Within DFT-r2SCAN, Nb4C3N in Pm-3m, cubic (remark: doubtful: the cell and its end members may not have kept one structure) is found to have a mixing energy relative to NbC and NbN in the Fm-3m structure of -18.58 meV atom⁻¹.